First-principles data

CaFe2O4-type BaDy2O4 by r2SCAN -> root-mean-square displacement of Ba along one axis at 298 K 0.079 angstrom, root-mean-square displacement of Dy along one axis at 298 K 0.065 angstrom, root-mean-square displacement of O along one axis at 298 K 0.081 angstrom
BaVSbO6 in P-31c, #163 by r2SCAN (remark: without LO-TO splitting) -> highest phonon wavenumber at q = 0 (without LO–TO splitting) 698 1/cm
SmB3O6 in C2/c, #15 by r2SCAN -> total (electronic + ionic) dielectric constant 8
HfZrO4 in P21 by r2SCAN -> vibrational free energy at 50 K 69 meV atom⁻¹, vibrational free energy at 100 K 68 meV atom⁻¹, vibrational free energy at 200 K 60 meV atom⁻¹, vibrational free energy at 298 K 45 meV atom⁻¹, vibrational free energy at 600 K -36 meV atom⁻¹, vibrational free energy at 1000 K -200 meV atom⁻¹